GAM run on CoAu2CuSn4 (P2/m) finished: density of states within about 0.4 eV of the Fermi level = 0.493 states/eV per atom
r2SCAN+SOC run on MgLaZnIn2 (I-4m2), neutral In vacancy, 25-atom cell finished: density of states within about 0.4 eV of the Fermi level = 0.441 states/eV per atom
PBEsol run on intermetallic Pt2Au2Cu3 (P-1), substitutional indium on the gold site, substitution level 1/8 finished: density of states within about 0.4 eV of the Fermi level = 0.425 states/eV per atom
HSE06 run on CaPt3B (calcium platinum boride) (P-6m2), neutral nitrogen in an interstitial position, 30-site supercell finished: density of states within about 0.4 eV of the Fermi level = 0.234 states/eV per atom
HSE06 run on A15 Ta3Sn, substitutional antimony on the tin site, substitution level 1/16 finished: density of states within about 0.4 eV of the Fermi level = 0.743 states/eV per atom
HISS run on intermetallic Pd9Au2Zn (P4/mmm) finished: density of states within about 0.4 eV of the Fermi level = 0.650 states/eV per atom
r2SCAN run on Pd3Ni3AgAu2In6 (R3) finished: density of states within about 0.4 eV of the Fermi level = 0.467 states/eV per atom, energy of mixing from PdNiAuIn2 and PdNiAgIn2 in the P3m1 structure = 0.883 meV/atom
r2SCAN run on Ti3MoC3N (R3m), substitutional boron on the carbon site (site 1 of 3), substitution level 1/12 finished: density of states within about 0.4 eV of the Fermi level = 0.345 states/eV per atom
HSE06 run on intermetallic WFe4Zn (F-43m), substitutional manganese on the iron site, substitution level 1/16 finished: density of states within about 0.4 eV of the Fermi level = 0.446 states/eV per atom, spin polarisation near the Fermi level = -5.81 %, net spin moment of the cell = 33.89 μB, largest spin moment on one atom = 3.126 μB
r2SCAN-L run on PuBr3 (Cmcm) (remark: doubtful) finished: density of states within about 0.4 eV of the Fermi level = 0.852 states/eV per atom, spin polarisation near the Fermi level = 100 %
PBEsol run on intermetallic MgZr2Al (P4/mmm), neutral argon in an interstitial position, 36-site supercell finished: density of states within about 0.4 eV of the Fermi level = 0.733 states/eV per atom
PBEsol run on intermetallic Ga3Bi (P4mm) (remark: doubtful) finished: density of states within about 0.4 eV of the Fermi level = 0.454 states/eV per atom
SOGGA run on intermetallic Pd2CuIn (P3m1), substitutional lithium on the palladium site (next to 3 In and 9 Pd), 5.56% Li doping finished: density of states within about 0.4 eV of the Fermi level = 0.553 states/eV per atom
BEEF-vdW run on Ru2B3 (ruthenium boride) (P6_3/mmc), substitutional scandium on the ruthenium site, substitution level 1/16 finished: density of states within about 0.4 eV of the Fermi level = 0.253 states/eV per atom
HSE06 run on intermetallic MgLa2Zn4In3 (C222), substitutional gold on the indium site (4-fold site), substitution level 1/9 finished: density of states within about 0.4 eV of the Fermi level = 0.371 states/eV per atom
PBEsol run on CrTi2ZrN4 (chromium titanium zirconium nitride) (R3m) finished: density of states within about 0.4 eV of the Fermi level = 0.379 states/eV per atom, spin polarisation near the Fermi level = -4.66 %, largest spin moment on one atom = 1.945 μB